| compound | symmetry | functional | remark | magnetization M [μB/atom] |
|---|---|---|---|---|
| Al9Ni2Hf4Lu4 | P-6m2 | DFT (r2SCAN) | - | 0.03 |
| ZnLuLiAs2 | P3m1 | DFT (r2SCAN) | - | 0.00 |
| IrAgKF7 | C2/c | DFT (r2SCAN) | - | 0.00 |
| Ni2Sc2Si | Immm | DFT (r2SCAN) | - | 0.00 |
| GaYb2 | Pnma | DFT (r2SCAN) | - | 0.00 |
| PaSmO4 | I41/amd | DFT (r2SCAN) | 4f moments left out | 0.00 |
| Sc2ZrAs2Se2 | C2/m | r2SCAN+rVV10 | - | 0.00 |
| Li2OsVO6 | Pnn2 | r2SCAN+U | - | 0.00 |
| MgGeO4H2 | P21/c | DFT (r2SCAN) | - | 0.00 |
| Rh3Co7Fe8 | P4/mbm | DFT (r2SCAN) | - | 2.23 |
| WSbO5F | Imma | DFT (r2SCAN) | - | 0.00 |
| BiCaK | P4/nmm | optB86b-vdW | - | 0.00 |
| AlLa3 | I4/mmm | DFT-PBE | - | 0.00 |
| AuLu2O2Br3 | P21/m | DFT (r2SCAN) | - | 0.00 |
| YF3 | Cmcm | hybrid DFT (HSE06) | - | 0.00 |
| CsNiCl3 | Pm-3m | r2SCAN+U | - | 0.00 |